First-principles data

[DFT-r2SCAN] Ba7Ti(BO3)6 (R-3): ε∞ = 3.29, phonon contribution to the static permittivity = 10.5, optical refractive index = 1.81, birefringence δ = 0.025, sub-bandgap reflectance = 0.084, electronic polarizability volume = 48.7 Å³ per formula unit